First-principles data

* hexagonal ordered Hf$_{0.75}$Zr$_{0.25}$N (P6$_3$/mmc): r²SCAN Wulff shape elongation 1.24, flatness of the equilibrium crystal habit 1, percentage of total facet area from the dominant form in the equilibrium morphology 46 %, area-weighted mean surface energy from the Wulff construction 2.13 J m-2, formation energy of a 5 nm nanoparticle -1.715 eV per atom, Wadell sphericity of the Wulff polyhedron 0.94
* orthorhombic Mg$_2$CdZnSe$_4$ (Pmn2$_1$): r²SCAN mass density 4.35 g/cm³, formation energy with respect to competing phases 7 meV atom⁻¹, E$_{coh}$ 3.14 eV per atom
* rhombohedral indium gallium zinc oxide (ZnInGaO$_4$) (R3m): HSE calculated VBM–CBM gap 3.0 eV; vs lab value: ZnInGaO4 (R-3m): band gap 3.5 eV (single crystal)
* SrGeO3 (P-1): the study of doping limits (r2SCAN, against HSE06's band edges) n-type doping limit (E$_{CBM}$ − E$_F$) 0.61 eV, p-type Fermi level limit above E$_v$ 1.22 eV
* orthorhombic Ba$_3$Pd$_2$As$_3$ (Cmcm): r2SCAN+rVV10 magnetization M 0.0 μB/atom
* monoclinic Ca$_8$Mn$_{15}$GeSb$_{16}$ (Cm): r2SCAN+rVV10 largest local moment 4.29 μB, magnetic polarization J 0.06 T, energy of the lowest non-ferromagnetic order relative to the ferromagnetic state -232 meV per magnetic atom
* triclinic InSe$_3$ (P1): r²SCAN volume 31 A^3/atom
* tetragonal Nb$_5$C$_4$N (I4/m): r²SCAN magnetization M 0.0 μB/atom
* orthorhombic HfZrP (Pnma): r²SCAN compression modulus 136 GPa
* cubic MgHf$_3$N$_4$ (Pm$\bar{3}$m): r²SCAN formation energy per atom -1.9 eV per atom
* SbTe7S16 (R-3m): HSE06+D3 formation energy per atom 0.1 eV per atom
* monoclinic K$_8$Pb$_3$SnCl$_{16}$ (C2/m): r2SCAN+rVV10 magnetization M 0.0 μB/atom
* LiGeBO4 (I-4), neutral O vacancy: r²SCAN change in total supercell magnetisation on introducing a vacancy 0.00 μB
* triclinic Be$_8$Sn$_7$GeAs$_{12}$P$_4$ (P1), (012) facet: r²SCAN surface energy per unit area 0.9 J m-2
* chalcopyrite MgSnAs$_2$: HSE calculated direct gap E$_g$^dir 1.25 eV, calculated E$_g$^SOC 1.16 eV
* orthorhombic LuNiGa$_4$ (Cmcm): r²SCAN volume 16 A^3/atom